BaCaPt (P4/nmm), (100) facet, 7.1 Å thick film by r2SCAN -> vacuum work function 2.57 eV
Pt2Sn3 (R-3c), (10-11) facet, 5.6 Å thick film by PBEsol -> vacuum work function 4.51 eV
Ta2NbCo9 (R-3m), (0001) surface, 12.3 Å film by r2SCAN -> vacuum work function 4.99 eV
CoNiPd (C2/m), (100) facet, 10.6 Å thick film by HISS -> vacuum work function 4.41 eV
CuZr8 (I4/mmm), (001) facet, 4.2 Å thick film by r2SCAN+D3(BJ) -> vacuum work function 3.68 eV
GeHfSiTi (P21/m), (010) facet, 7.4 Å thick film by PBEsol -> vacuum work function 3.84 eV
WAl (P4/nmm), (101) surface, 11.3 Å film by SOGGA -> vacuum work function 4.00 eV
BaMg2Au, (001) film, about 13 Å thick (on the ordered crystal's own axes), with Li for the outermost Mg by SG4 -> vacuum work function 2.70 eV
Au2GeSb (R-3m), (11-20) facet, 7.9 Å thick film by PBEsol -> vacuum work function 4.67 eV
Fe2CoNi4 (I4/mmm), (110) surface, 8.7 Å film by PBEsol -> vacuum work function 4.86 eV
CdZr (P4/nmm), (110) facet, 8.7 Å thick film by PBEsol -> vacuum work function 3.80 eV
AgAl4Ge2La (R-3m), (10-10) facet, 4.9 Å thick film by LDA -> vacuum work function 4.49 eV
tetragonal YC2 (I4/mmm), (001) surface, 6.1 Å film by r2SCAN -> vacuum work function 4.24 eV
Zr2TiGa2 (P4/mbm), (100) surface, 7.0 Å film by PBEsol -> vacuum work function 3.84 eV
Mo2Nb4W3 (P-3m1), (10-10) facet, 11.7 Å thick film by HSE06 -> vacuum work function 3.94 eV
Sc2RuIr (Fm-3m), (110) surface, 6.7 Å film by r2SCAN+SOC -> vacuum work function 4.31 eV
half-Heusler ScNiSb (F-43m), (110) surface, 6.4 Å film by PBEsol -> vacuum work function 4.06 eV
TiB (Cmcm), (100) surface, 6.5 Å film by rMS-RPBEl -> vacuum work function 3.63 eV
Hf5Mn4Ru (P4/mmm), (110) facet, 6.7 Å thick film by HSE06 -> vacuum work function 4.24 eV
S3SeSnTi, neutral selenium-site vacancy (next to 2 Sn and 1 Ti) in a sheet, periodic cell with 36 atoms by PBEsol (remark: doubtful) -> vacuum work function 5.51 eV
HfP2Pd2 (P-3m1), (11-20) facet, 5.8 Å thick film by LDA -> vacuum work function 5.00 eV
Ag4Zn3 (I4/mmm), (100) facet, 6.1 Å thick film by HSE06 (remark: doubtful: the cells may differ in a second way, such as a distortion that only some of them made, so their differences needn't come from the stated change) -> vacuum work function 4.13 eV
Mo3NbW (I4mm), (110) facet, 6.7 Å thick film by r2SCAN+SOC -> vacuum work function 4.68 eV
Ag4Ge2Sr (Cmmm), (100) facet, 6.6 Å thick film by HSE06 -> vacuum work function 3.87 eV